* free-standing pristine monolayer 1T-PtS2: r²SCAN+rVV10 absolute HOMO level on the vacuum scale -6.82 eV, E_LUMO vs. vacuum -4.58 eV
* 1H-WS₂ monolayer, free-standing, with two side-by-side S vacancies in the upper S plane and one Cu atom, relaxed adsorption geometry, approach from above, periodic sheet of 79 atoms: r²SCAN+rVV10 highest occupied eigenvalue aligned to the electrostatic vacuum potential on the atom's side -4.93 eV, E_LUMO − E_vac (atom side) -4.58 eV
* Sb single atom on pristine 2D hexagonal bilayer SiO₂, free-standing, landing site, 84 atoms in the sheet supercell: HSE06+rVV10 on r²SCAN+rVV10 geometries highest occupied eigenvalue aligned to the electrostatic vacuum potential on the atom's side -6.04 eV, E_LUMO − E_vac (atom side) -2.97 eV
* single Rh atom on freestanding 1T-PtSe₂ monolayer with two Se vacancies at nearest sites on opposite faces, landing site, 46 atoms in the sheet supercell: HSE06+rVV10 on r²SCAN+rVV10 geometries highest occupied eigenvalue aligned to the electrostatic vacuum potential on the atom's side -5.71 eV, E_LUMO − E_vac (atom side) -4.54 eV
* one Rh atom on free-standing pristine monolayer 1H-MoTe2, where it lands, in a periodic sheet of 63 atoms: HSE06+rVV10 on r²SCAN+rVV10 geometries highest occupied eigenvalue aligned to the electrostatic vacuum potential on the atom's side -5.13 eV, E_LUMO − E_vac (atom side) -4.14 eV
* one Pd atom on free-standing monolayer 1H-MoS2 with O in place of one S of the upper face, where it lands from above, in a periodic sheet of 81 atoms: HSE06+rVV10 on r²SCAN+rVV10 geometries highest occupied eigenvalue aligned to the electrostatic vacuum potential on the atom's side -6.06 eV, E_LUMO − E_vac (atom side) -4.16 eV
* Na (single atom) / free-standing pristine 1L 1H-WS₂, landing site, 81 atoms in the sheet supercell: HSE06+rVV10 on r²SCAN+rVV10 geometries (remark: the spin state depends on the k-mesh) highest occupied eigenvalue aligned to the electrostatic vacuum potential on the atom's side -3.27 eV, E_LUMO − E_vac (atom side) -3.03 eV
* one Ti atom on free-standing monolayer h-BN with a Stone-Wales defect, where it lands from above, in a periodic sheet of 72 atoms: r²SCAN+rVV10 (remark: the atom heals the defect) highest occupied eigenvalue aligned to the electrostatic vacuum potential on the atom's side -3.42 eV, E_LUMO − E_vac (atom side) -2.61 eV